Simulation summary

When a free-standing 1.14 nm thick (001) film of TaP [I41md] (8 atomic layers, unlike faces with the top one Ta-terminated, 300 K, current along the less conductive in-plane <100> axis) is calculated with PBEsol on rescaled r2SCAN geometries (remark: not checked against measurements; functionals differ widely on its moments), the ballistic conductance per unit width at E − E_F = -0.2 eV is 7.35 G₀/nm, the ballistic conductance per unit width at E − E_F = -0.1 eV is 6.93 G₀/nm, the ballistic conductance per unit width at E − E_F = +0.1 eV is 6.14 G₀/nm and the ballistic conductance per unit width at E − E_F = +0.2 eV is 5.64 G₀/nm. When the reaction N-H* + Ru(C6H6)(chd) → N-Ru(C6H6)(chd·H)* (Ru(C6H6)(chd) = (benzene)(1,3-cyclohexadiene)ruthenium) at a full inhibitor layer of acetylacetone (enol) (bound by Hacac + NH2* → C5H7O2* + NH3; 3.4 per nm²) on amorphous Si3N4 with 4.3 NH2 and 4.3 NH per nm² (1.16 nm² cell, gas at 10 Pa) is calculated with transition-state theory on r2SCAN+rVV10 (remark: not checked against measurements; from a constrained structure, not a true saddle; its edge-sharing tetrahedra may be unusually reactive; one patch of a glass that a learned potential made; the slab has a lower form; with estimated vibrations), the log10 A (s⁻¹), reaction from the adsorbed state, 250 °C is 13.3 and the log10 of the rate constant from the adsorbed state in s⁻¹ at 250 °C is -44.7. We ran DD-r2SCAN on substitutional W on the In site next to an interstitial H atom in InGaZnO4 [P2/m] (with an ordered cation distribution, In sublattice site surrounded by 6 O at 2.19 Å on average, net spin moment 1 μB when the charge is +3 and 2 μB when it is +2) (remark: the pair isn't bound at some charges) and found that its mass-weighted atomic displacement between the relaxed +3 and +2 charge states is 1.93 amu^½ Å and its largest atomic displacement between the +3 and +2 charge states is 0.09 Å. When MoOCp adsorbed on Mo(111) is calculated with r2SCAN+rVV10//rev-vdW-DF2 (remark: the same calculation in rev-vdW-DF2 missed its lab check), the formation energy relative to Mo(s), CH4(g), H2O(g) and H2(g) is 2.74 eV. We ran optB88-vdW//rev-vdW-DF2 on the step in which adsorbed Nb(CH3)3Cl2 and adsorbed SiCl3 react to give adsorbed Nb(CH3)3Cl and adsorbed SiCl4 on Si-terminated NbSi2(10-12) (remark: the same calculation in rev-vdW-DF2 missed its lab check; the surface itself rearranges; only an estimate, as no saddle converged) and found that its activation barrier with respect to the separately adsorbed reactants is 1.42 eV. We ran r²SCAN on an O atom (bonded to 2 In and 2 Zn at 1.95 to 2.19 Å) in a-InGaZnO (In:Ga:Zn = 3:2:1) (pristine, quenched model 1) (remark: such values missed their lab check; a learned potential made the glass) and found that its C_Q(¹⁷O) is 1.60 MHz and its EFG tensor asymmetry is 0.84. When a pair of neutral Sr and Sb atoms in vacuum (lowest electronic state found, relative to the separated-atom limit) is calculated with scalar-relativistic r2SCAN (remark: not checked against measurements), the potential energy of interaction with the atoms 2.2 Å apart is 1.883 eV, the potential energy of interaction with the atoms 2.4 Å apart is 0.176 eV, the potential energy of interaction with the atoms 2.6 Å apart is -0.755 eV and the potential energy of interaction with the atoms 2.8 Å apart is -1.224 eV. We ran PBE0-D3(BJ) on r2SCAN+rVV10 geometries on the reaction Si-O + HCl → Si-Cl + H-O of one molecule with one Si-O bond in amorphous silicon oxycarbide with 9% C and no H (modelled as Si42C10O64) (at one 1.68 Å bond picked for a low product, with the attacked Si bonded to 3 O and 1 C, and the leaving O to 2 Si at an angle of 125° to the bond) (remark: the glass is a bond-switching model) and found that its calculated HOMO–LUMO gap at Γ of the initial molecule-free cell is 7.16 eV, its calculated cell bandgap at the Γ point with the molecule adjacent, prior to reaction is 7.21 eV, its calculated Γ-point band gap of the cell at the transition state is 6.70 eV and its calculated supercell band gap at Γ in the product state is 7.29 eV. We ran PBEsol on r2SCAN+rVV10 geometries on ferroelectric orthorhombic (Pca2_1) HfO2(001) sandwiched between IrAl(110) electrodes under short-circuit conditions (single-domain slab with 8 cation planes, IrAl in the CsCl structure strained to fit it, atomically abrupt interfaces, polarization measured from the cubic fluorite structure) (remark: not checked against measurements; sensitive to the k-mesh) and found that its out-of-plane electric field in the film (negative when opposite to the polarization) is 0.1 MV/cm. When a Zn atom (neighbours O at 1.89, 1.96, 1.99 and 2.03 Å; nearest metal Zn at 2.94 Å) in a-InGaZnO (In:Ga:Zn = 4:2:3) (pristine, quenched model 6) is calculated with r²SCAN (remark: not checked against measurements; a learned potential made the glass), the initial-state Zn 1s core-level binding energy shift relative to the Zn average in the defect-free film is -0.29 eV. When CH2CHCH2-precovered Rh(111) (3.0 CH2CHCH2 per nm²) with adsorbed CH3OH (periodic surface cell of 1.01 square nanometres) is calculated with r2SCAN+rVV10//rev-vdW-DF2 (remark: the same calculation in rev-vdW-DF2 missed its lab check on clean surfaces; the slab's lower magnetic state isn't used; it binds differently on the clean surface), the E_ads − E_ads(clean surface), positive if weaker is 0.24 eV. We ran rev-vdW-DF2//r2SCAN+rVV10 on the reaction AlCl* + F* + SiCl4(g) → AlCl2* + SiFCl3(g) at a top Al atom (originally bonded to 3 N and 3 F) on AlN(0001), with three F for every four top Al atoms (in-plane supercell area: 1.33 nm2) (remark: not checked against measurements; the polar slab has an unscreened field) and found that its ΔE_uptake of the ligand is -0.51 eV.